Ge dangling bond (backed by two Ge and one O) with B in place of the Ge near the interface of Al2O3 on Ge(001), 0.8 Å deep in Ge, interface 1, top Al2O3/Ge(001) interface / HISS (remark: one site in one model; the defect moves or rebonds away from this site; not checked against measurements) / passivation reaction energy (negative if exothermic) exchanging atoms with α-rhombohedral B and Ge (Fermi level at mid-gap of Ge) -0.56 eV